Simulation summary

Q: What does HSE06 give for the K$_\text{Cs}$ defect in monoclinic CsTlIn$_2$I$_4$ (space group P2/m) (1 in 4)?
A: The ΔE$_{sub}$ is 0.03 eV.

Task: estimate the PBEsol result for the (11$\bar{2}$0) hexagonal scandium monosulphide surface (space group P6$_3$/mmc) (3.6 Å film).
Answer: workfunction 3.89 eV